Simulation summary

r2SCAN+rVV10 predicts that C₄H₁₂F₁₀N₂Th₂ in No. 14 has a hole density-of-states effective mass of 9.8 m0, a VB effective density of states at 300 K of 7.7e+20 per cm³ and a VB1–VB2 splitting of 0.00 eV.

r2SCAN+rVV10 predicts that C₁₆H₁₈Cs₂N₄O₁₂V₂ in No. 2 has a hole density-of-states effective mass of 6.9 m0, a VB effective density of states at 300 K of 4.6e+20 per cm³ and a VB1–VB2 splitting of 0.12 eV.

r2SCAN+rVV10 gives In₂SBr in No. 12 a hole density-of-states effective mass of 3.0 m0, a VB effective density of states at 300 K of 1.3e+20 per cm³ and a VB1–VB2 splitting of 0.90 eV.

r2SCAN+rVV10 predicts that LuPS₄ in No. 14 has a hole density-of-states effective mass of 2.2 m0, a VB effective density of states at 300 K of 8.3e+19 per cm³ and a VB1–VB2 splitting of 0.12 eV.

HSE06 predicts that YFe₂O₄ in No. 12 has a hole density-of-states effective mass of 18 m0 and a VB effective density of states at 300 K of 2e+21 per cm³.

r2SCAN+rVV10 predicts that Cu₂HfS₃ in No. 11 has a hole density-of-states effective mass of 4.0 m0, a VB effective density of states at 300 K of 2e+20 per cm³ and a VB1–VB2 splitting of 0.54 eV.

r2SCAN+rVV10 gives Bi(HSeO₃)(SeO₃) in No. 36 a hole density-of-states effective mass of 3.5 m0, a VB effective density of states at 300 K of 1.7e+20 per cm³ and a VB1–VB2 splitting of 0.00 eV.

r2SCAN+rVV10 gives BaV₂F₁₂ in No. 5 a hole density-of-states effective mass of 13 m0, a VB effective density of states at 300 K of 1.2e+21 per cm³ and a VB1–VB2 splitting of 0.05 eV.

r2SCAN+rVV10 gives ordered BiTe₀.₅S₂.₅ in No. 63 a hole density-of-states effective mass of 1.8 m0, a VB effective density of states at 300 K of 6.2e+19 per cm³ and a VB1–VB2 splitting of 0.00 eV.

r2SCAN+rVV10 gives SrGe₅Br₁₂ in No. 12 a hole density-of-states effective mass of 6.6 m0, a VB effective density of states at 300 K of 4.3e+20 per cm³ and a VB1–VB2 splitting of 0.01 eV.

r2SCAN+rVV10 gives NH₄Sn(SO₄)F in No. 14 a hole density-of-states effective mass of 10 m0, a VB effective density of states at 300 K of 8e+20 per cm³ and a VB1–VB2 splitting of 0.00 eV.

r2SCAN+rVV10 gives La₂SnBr₈ in No. 12 a hole density-of-states effective mass of 6.3 m0, a VB effective density of states at 300 K of 4e+20 per cm³ and a VB1–VB2 splitting of 0.79 eV.

r2SCAN+rVV10 gives HgUI₆ in No. 2 a hole density-of-states effective mass of 5.5 m0, a VB effective density of states at 300 K of 3.2e+20 per cm³, a splitting between the top valence band and the next same-spin band of 0.00 eV and an energy offset to the valence-band maximum of the other spin channel of 0.42 eV.

r2SCAN+rVV10 gives InSe₃ in No. 1 a hole density-of-states effective mass of 3.7 m0, a VB effective density of states at 300 K of 1.8e+20 per cm³ and a VB1–VB2 splitting of 0.33 eV.

r2SCAN+U+rVV10 predicts that Fe(OH)Br in No. 12 has a hole density-of-states effective mass of 14 m0, a VB effective density of states at 300 K of 1.3e+21 per cm³ and a splitting between the top valence band and the next same-spin band of 0.01 eV.

r2SCAN+rVV10 gives LiBrF₆ in No. 12 a hole density-of-states effective mass of 6.7 m0, a VB effective density of states at 300 K of 4.4e+20 per cm³ and a VB1–VB2 splitting of 1.38 eV.